Computed values

Formula; Symmetry; Case; Theory; Remark; Result
(101) face of alpha-cristobalite SiO2 carrying 4.9 hydroxyls per square nanometre as single silanols; -; "C atom (bonded to H, 2 C and Sc; C-C 1.42 Å, C-Sc 2.46 Å; one of 8 alike) of intact adsorbed Sc(MeCp)3, at a coverage of 0.61/nm²"; PBEsol ΔSCF on r²SCAN+rVV10 geometries; "not checked against measurements; partly dissociated, with a bond stretched by over 18%"; core-level C 1s binding-energy shift (relative to C bonded to H, 2 C and Sc in gaseous Sc(MeCp)3, a mean over 8 such atoms) -0.19 eV
hydroxylated MgO(111) (13.1 bridging OH/nm²); -; "C atom (bonded to 3 H and In; one of 3 alike) of intact adsorbed InMe3, at a coverage of 1.09/nm²"; r²SCAN ΔSCF on r²SCAN+rVV10 geometries; not checked against measurements; "C 1s core-level shift (CLS) referenced to C with 3 H and one In as bonded neighbors in the free TMIn molecule -2.45 eV; initial-state part of the C 1s shift relative to C bonded to 3 H and In in gaseous InMe3 -1.60 eV; screening part of the carbon 1s chemical shift, ref. C bound to 3 H and In in gaseous TMIn -0.85 eV"
clean (110) surface of tungsten; -; C atom (bonded to H and 2 C, and to 3 W of the surface) of intact adsorbed (benzene)(1,3-cyclohexadiene)ruthenium, at a coverage of 0.88/nm²; RPBE ΔSCF on r²SCAN+rVV10 geometries; "not checked against measurements; partly dissociated, with a bond stretched by over 18%"; core-level C 1s binding-energy shift (relative to C bonded to H, 2 C and Ru in gaseous Ru(C6H6)(chd), a mean over 6 such atoms, after adding the adsorbate-free surface's work function) -0.76 eV
Si3N4 (amorphous, 4.3 NH2 + 4.3 NH per nm²); -; "C atom (in C11H20O2; bonded to 2 C and O) of reacted 2,2,6,6-tetramethyl-3,5-heptanedione (enol) (inserted into a surface Si-N bond), at a coverage of 0.43/nm²"; PBEsol ΔSCF on r²SCAN+rVV10 geometries; "not checked against measurements; one small patch, and a learned potential made the glass; the surface is metastable, as it has a lower form; other products may be lower"; core-level C 1s binding-energy shift (relative to C bonded to O and 2 C in gaseous Hthd, 1.32, 1.37 and 1.51 Å from its heavy neighbours) -2.03 eV
nitrided SiO2 on the (0001) and (000-1) faces of 4H-SiC; -; "C atom (bonded to 4 Si at 1.81 to 1.90 Å; 2.6 Å from the defect's centre; 4.0 Å into the 4H-SiC from the interface at the Si face (0001) of 4H-SiC) at interstitial H (charge +1; 2.0 Å into the 4H-SiC from the interface at the Si face (0001) of 4H-SiC) in a stack"; r²SCAN ΔSCF on HSE06 geometries; "atoms' shifts narrowly missed their lab check; one small model of the interface"; XPS binding-energy shift of C 1s from the same atom's defect-free value 0.70 eV
clean Ge(100)-p(2×2) surface with asymmetric dimers; -; "C atom (bonded to 3 H and Si; one of 3 alike) of intact adsorbed SiMe3(OMe), at a coverage of 0.78/nm²"; HSE06 ΔSCF on r²SCAN+rVV10 geometries; not checked against measurements; ΔBE(C 1s) referenced to C with 3 H neighbors and one Si neighbor in gaseous SiMe3(OMe) -0.53 eV
bare θ-TaN(0001), ending in Ta; -; "C atom (in C2H6Si; bonded to 3 H and Si, and to Ta of the surface) of reacted SiMe3Cl (split into C2H6Si (on Ta), CH3 (on Ta) and Cl (on Ta)), at a coverage of 1.12/nm²"; PBEsol ΔSCF on r²SCAN+rVV10 geometries; "not checked against measurements; the surface is metastable, as it has a lower form; other products may be lower"; C 1s core-level shift relative to C bonded to 3 H and Si in gas-phase SiMe3Cl (adsorbate-free surface's work function added) -1.13 eV
α-alumina; R-3c; (Hf_Al + C_O) complex, charge -1, atom: C with 3 Al at 1.85 to 1.94 Å and 1 Hf at 1.97 Å, part of the defect; r²SCAN ΔSCF; "such values missed their lab check; less sure, as charge may have moved towards the hole"; "ΔEB(C 1s) relative to C_Al (q = +1) -13.04 eV; final-state screening term in ΔEB(C 1s) relative to C_Al(q = +1) -0.84 eV"